DFT results

Formula & Case & Theory & Remark & Shortest bond length Pt-Pt [Å] & Longest bond length Pt-Pt [Å] & Bond length Pt-Cl (to the adsorbate) [Å] \\
\hline
bare Pt(111) & surface Pt atom (bonded to 9 Pt, and to Cl of the adsorbate; level with the adsorbate-free surface's top heavy atom; one of 4 alike) beside the adsorbed product of the step SiH2Cl2 → SiH2Cl* + Cl*, coverage 0.94 per nm² & r2SCAN+rVV10 & the program warned about the relaxation's electronic state; the product may have lower forms & 2.66 & 2.98 & 2.47 \\